First-principles data

* Cr₂Te₂Se [R3̄m, No. 166]: r2SCAN+rVV10 shifted to the HSE06 gap theoretical onset above band gap 0.81 eV, onset of direct absorption at 10 per μm 1.71 eV, direct absorption at 589 nm 24 per μm, efficiency of an ideal solar cell 0.5 μm thick by direct absorption 11.0 %
* Np₂O₅Cl₄ [P1̄, No. 2]: r2SCAN+rVV10 shifted to the HSE06 gap theoretical onset above band gap 0.07 eV, onset of direct absorption at 10 per μm 2.41 eV, direct absorption at 589 nm 0.00 per μm, efficiency of an ideal solar cell 0.5 μm thick by direct absorption 16.2 %
* Au₂Rb₂P₂S₆ [C2/m, No. 12]: r2SCAN+rVV10 shifted to the HSE06 gap theoretical onset above band gap 0.12 eV, onset of direct absorption at 10 per μm 3.73 eV, direct absorption at 589 nm 0.00 per μm, efficiency of an ideal solar cell 0.5 μm thick by direct absorption 7.7 %
* Bi2FeTiO6 [P1]: r2SCAN+U shifted to the HSE06 gap theoretical onset above band gap 0.28 eV, onset of direct absorption at 10 per μm 3.65 eV, direct absorption at 589 nm 0.00 per μm, efficiency of an ideal solar cell 0.5 μm thick by direct absorption 10.2 %
* Ir₂YK₃O₉ [P6₃/mmc, No. 194]: r2SCAN shifted to the HSE06 gap theoretical onset above band gap 0.18 eV, onset of direct absorption at 10 per μm 2.32 eV, direct absorption at 589 nm 0.39 per μm, efficiency of an ideal solar cell 0.5 μm thick by direct absorption 18.4 %
* Mn₄CoO₈ [R3̄m, No. 166]: r2SCAN+U shifted to the HSE06 gap theoretical onset above band gap 0.27 eV, onset of direct absorption at 10 per μm 2.76 eV, direct absorption at 589 nm 0.00 per μm, efficiency of an ideal solar cell 0.5 μm thick by direct absorption 12.9 %
* SrEr2S4 [Pnma]: r2SCAN shifted to the HSE06 gap (remark: 4f levels left out) theoretical onset above band gap 0.81 eV, onset of direct absorption at 10 per μm 4.10 eV, direct absorption at 589 nm 0.00 per μm, efficiency of an ideal solar cell 0.5 μm thick by direct absorption 1.7 %
* Y₂ErHoN₄ [P2/m, No. 10]: r2SCAN shifted to the HSE06 gap (remark: 4f levels left out) theoretical onset above band gap 0.38 eV, onset of direct absorption at 10 per μm 1.54 eV, direct absorption at 589 nm 19 per μm, efficiency of an ideal solar cell 0.5 μm thick by direct absorption 21.9 %